| crystal | space group | method | average volume per atom [Å^3/atom] |
|---|---|---|---|
| Sn$_{6}$CuAu$_{2}$Pd$_{3}$ | P$\bar{3}$m1, trigonal | revPBE | 22.1 |